{"compound": "HgSe2", "space_group": "Pa-3", "system": "lattice parameters set to HgS2 values", "method": "PBE", "lowest optical phonon at the zone centre (negative if imaginary) [cm⁻¹]": -30.30}